Computed values

Formula, Symmetry, Case, Method, Remark, Result, experimental value
Pu4AsP3, Pm-3m, -, DFT-HSE06, -, theoretical band gap 0.00 eV, -
Sr₂GeO₄, "P2₁/c, monoclinic", -, DFT-HSE06, -, energy of formation -2.58 eV per atom, -
Ca₂SrBaTe₈, "P422, tetragonal", -, TPSS, -, theoretical band gap 0.33 eV, -
PtTa, "Cmcm, orthorhombic", -, N12, -, theoretical band gap 0.00 eV, "PtTa (phase not stated): band gap = 0 eV (a metal, no gap)"
Zn₂Cd₃Te₅, "I4̄m2, tetragonal", "(100) face, 8.9 Å thick", DFT-HSE06, -, mean distance to the nearest neighbour 2.695 Å; distance between the film's outermost nuclei 7.330 Å; shortest distance between two atoms 2.612 Å, -
PtCuMo₆, "Pm3̄, cubic", -, AM05, doubtful, density of states within about 0.4 eV of the Fermi level 0.917 states/eV per atom, -
PdPt₂LaSi₂, "C2/m, monoclinic", "substitutional Au on the Pt site, sublattice concentration 1/8", DFT-r2SCAN, -, density of states within about 0.4 eV of the Fermi level 0.444 states/eV per atom, -
Zr2AuZn, P4/mmm, -, DFT-r2SCAN, -, lattice constant a 3.132 Å; lattice constant c 7.747 Å, -